Simulation summary

HfZr5N6 in C2/m; r²SCAN; density 8.30 g/cm³; energy above competing phases 27 meV/atom; cohesive energy 7.23 eV/atom; states at Fermi level 0.31 per eV per atom
HgAl2S2 in R-3m; vdW-DF3-opt2; density 4.38 g/cm³; energy above competing phases 51 meV/atom
HfCl$_4$ (hafnium tetrachloride) in P2/c; r²SCAN+rVV10; density 3.97 g/cm³; energy above competing phases -508 meV/atom; cohesive energy 4.56 eV/atom [experiment: density 3.9 g/cm³, cohesive energy 4.33 eV per atom (heats of formation)]
A15 Mo$_3$Ir; revTPSS; density 13.17 g/cm³; states at Fermi level 1.21 per eV per atom
Ti1 V7 in R$\bar{3}$m; GGA-PBEsol; density 6.29 g/cm³; energy above competing phases 37 meV/atom; states at Fermi level 1.56 per eV per atom
Pt8 Tc1 in I4/mmm; r²SCAN; density 20.12 g/cm³; energy above competing phases 6 meV/atom; cohesive energy 5.82 eV/atom; states at Fermi level 1.30 per eV per atom
W$_2$O$_5$ (tungsten pentoxide) in P2/m; r²SCAN; density 8.23 g/cm³; energy above competing phases 19 meV/atom; cohesive energy 6.53 eV/atom; states at Fermi level 0.18 per eV per atom
Co1 Np1 Pt1 in Imma; r²SCAN; density 15.61 g/cm³; energy above competing phases 178 meV/atom; cohesive energy 5.46 eV/atom; states at Fermi level 0.96 per eV per atom
Mn7As10O18Cl8 in P-1; r²SCAN+U+rVV10; density 3.85 g/cm³; energy above competing phases 10 meV/atom
ZrB (zirconium monoboride) in Pnma; r²SCAN; density 6.23 g/cm³; energy above competing phases 60 meV/atom; cohesive energy 6.68 eV/atom; states at Fermi level 0.58 per eV per atom [experiment: ZrB (NaCl type, Fm-3m): density 6.7 g/cm³ (from X-rays)]
Fe1 Ge2 Rh4 in R$\bar{3}$m; r²SCAN; density 10.08 g/cm³; energy above competing phases -24 meV/atom; cohesive energy 5.34 eV/atom; states at Fermi level 0.29 per eV per atom
O6 V1 W2 in P4$_2$/mnm; r²SCAN; density 8.81 g/cm³; energy above competing phases 20 meV/atom; cohesive energy 6.49 eV/atom; states at Fermi level 0.08 per eV per atom
As$_4$S$_4$ (tetraarsenic tetrasulfide) in C2/c; r²SCAN+rVV10; density 3.54 g/cm³; cohesive energy 3.23 eV/atom [experiment: As4S4 (α, P21/c): density 3.5 g/cm³ (298 K)]
Fe1 P1 Ta1 in Pnma; r²SCAN; density 11.94 g/cm³; energy above competing phases -46 meV/atom; cohesive energy 6.05 eV/atom; states at Fermi level 0.23 per eV per atom
Al4 Ba1 O7 in Pnma; r²SCAN; density 3.66 g/cm³; energy above competing phases 40 meV/atom; cohesive energy 6.31 eV/atom
Mo5 Nb3 in P4/mmm; r²SCAN; density 9.58 g/cm³; energy above competing phases -2 meV/atom; cohesive energy 6.06 eV/atom; states at Fermi level 0.45 per eV per atom
Co1 Ir7 O48 Sr24 in P$\bar{1}$; r²SCAN; density 6.34 g/cm³; energy above competing phases 8 meV/atom; cohesive energy 5.22 eV/atom
V18Cr18Al18C17 in P-3m1, no spin; r²SCAN; density 5.20 g/cm³; cohesive energy 5.11 eV/atom; states at Fermi level 0.617 per eV per atom
wollastonite (CaSiO3) in P-1; r²SCAN; density 2.91 g/cm³; energy above competing phases -28 meV/atom; cohesive energy 6.33 eV/atom [experiment: density 2.8 g/cm³ (wollastonite, specific gravity of mineral)]
Cu1 Li6 Pt2 in R$\bar{3}$m; r²SCAN; density 6.86 g/cm³; energy above competing phases -1 meV/atom; cohesive energy 3.13 eV/atom; states at Fermi level 0.26 per eV per atom
Ag2 Se3 Sn1 in Cc; r²SCAN+rVV10; density 6.12 g/cm³; energy above competing phases 18 meV/atom; cohesive energy 3.25 eV/atom [experiment: Ag2 Se3 Sn1 (cubic): density 7.05 g/cm³ (synthesized at 6.5 GPa and 1000 C, X-ray density)]
ordered Ga$_{0.875}$Al$_{0.125}$Sb in F$\bar{4}$3m; r²SCAN+rVV10; density 5.42 g/cm³; energy above competing phases 1 meV/atom; cohesive energy 3.17 eV/atom
Fe5Co in Cmmm; r²SCAN; density 8.13 g/cm³; energy above competing phases 5 meV/atom; cohesive energy 4.76 eV/atom; states at Fermi level 0.54 per eV per atom
As2 Cu1 Ga3 Se2 in P$\bar{4}$m2; r²SCAN; density 5.40 g/cm³; energy above competing phases 9 meV/atom; cohesive energy 3.41 eV/atom